Calculated properties

Within r²SCAN, Ca5In2Sb6 (space group Pbam) is found to have a density ρ of 4.81 g/cc, an energy relative to the most stable decomposition products of -20 meV per atom and a cohesive energy Ec of 3.28 eV atom⁻¹. Measurements on it find a density of 4.9 g/cm³ (orthorhombic, calculated density). SrIBr (space group Pbcm) was studied in a symmetry test for piezoelectricity, where its (e31,f²/ε)_max equals 0.0 GPa, its dh equals 0.0 pC/N, its maximum shear piezoelectric coefficient equals 0.0 pC/N and its max. thickness-shear k² equals 0.0 %. K2Nb2O5 (space group P4/mmm) was studied in r²SCAN, where its lowest plasma energy Ep over electric-field directions equals 3.03 eV, its flat-surface absorptance averaged over the solar spectrum equals 58 %, its LSPR quality factor −ε′/ε″ (λ = 633 nm) equals 0.00, its spectral reflectance at 633 nm equals 33 %, its visible light transmission (VLT) at 10 nm film thickness equals 95 % and its polarization-dependent reflectance difference (633 nm) equals 83 points. Na2TlBO3 (space group Pmmn) was studied in r²SCAN, where its electronic part of the relative permittivity at the r²SCAN level equals 3.65. Within r²SCAN, Li2Te (space group Pnma) is found to have a reflectivity at 58.4 nm (TDDFT) of 1.6 %, a reflectivity at 30.4 nm (TDDFT) of 0.00 %, a TDDFT absorption depth at 58.4 nm of 71.5 nm, a TDDFT absorption depth at 30.4 nm of 230.6 nm and an α⁻¹(30.4 nm)/α⁻¹(58.4 nm) of 3.2. Within r2SCAN+rVV10, Mg2In3N2 (space group I4/mmm) is found to have a volume per atom of 20 Å³/atom. Within r²SCAN, RbPd2Sb2 (space group C2/m) is found to have a minimum over directions of the r2SCAN phonon-limited resistivity ρ at room temperature of 33.97 μΩ-cm, a resistivity anisotropy ρ_max/ρ_min (r2SCAN) of 19.14, a ρph(77 K) from Ziman's formula with r2SCAN of 11.46 μΩ-cm, a temperature coefficient of resistivity (TCR) due to electron-phonon scattering at room temperature, calculated with r2SCAN of 0.342 % per K, a Drude relaxation time at room temperature (r2SCAN) of 9.3 fs and a plasma energy ħω_p (r2SCAN) of 3.17 eV. Within r2SCAN+D4, C3HSe (space group P-1) is found to have a volume per atom of 13 Å³/atom. InGaPS (space group P-3m1) was studied in r2SCAN+rVV10, where its average in-plane hole effective mass equals 2.05 m0. Within r2SCAN, of the electrons alone, at long wavelengths, PaSnN3 (space group R3c) is found to have an optical index n of 3.000 and a birefringence δ of 0.080. Within HSE, LaRhSe (space group F-43m) is found to have a theoretical lowest direct bandgap of 1.06 eV. ordered ZrTe0.75S0.25 (space group P-6m2) was studied in r²SCAN, where its E_f equals -1.2 eV atom⁻¹.